{"compound": "Tl2CuBrCl3", "space_group": "Immm", "method": "r²SCAN+rVV10", "Fermi-level DOS including spin-orbit effects [per eV per atom]": 0.14}
{"compound": "CaAuIn5", "space_group": "P4/mmm", "method": "r2SCAN", "Fermi-level DOS including spin-orbit effects [per eV per atom]": 0.42}
{"compound": "TaNb6Sb", "space_group": "Pm-3", "method": "r2SCAN", "Fermi-level DOS including spin-orbit effects [per eV per atom]": 0.44}
{"compound": "ScUZr2N4", "space_group": "P2/m", "method": "r2SCAN", "Fermi-level DOS including spin-orbit effects [per eV per atom]": 0.36}